Calculated properties

## MnNiIr (Imm2)
DFT-PBE results
ρ: 13.55 g cm⁻³
energy above the convex hull of competing phases: 75 meV per atom
energy of cohesion: 5.47 eV/atom
DOS at EF: 1.06 per eV per atom

## B3AsS6 (R3)
DFT-r2SCAN results
ρ: 1.74 g cm⁻³
energy of cohesion: 4.31 eV/atom

## Sr2NbMoO6 (P21/c)
r2SCAN+U results
ρ: 5.83 g cm⁻³
energy above the convex hull of competing phases: -55 meV per atom

## CsKRuO4 (C2)
DFT-r2SCAN results
ρ: 3.95 g cm⁻³
energy of cohesion: 4.21 eV/atom